MS-PBEl gives Co5Al [P-62m] a density of states within about 0.2 eV of the Fermi level of 0.813 states/eV per atom, a spin polarisation near the Fermi level of -56.10 % and a largest spin moment on one atom of 1.665 μB. PBEsol+SOC predicts that Ti2Co3Ni2Al3 [P4mm] (same cell size and shape as Ti2Ru3Ni2Al3) has a density of states within about 0.2 eV of the Fermi level of 0.733 states/eV per atom, a largest spin moment on one atom of 1.091 μB and a largest orbital moment on one atom, in size of 0.040 μB.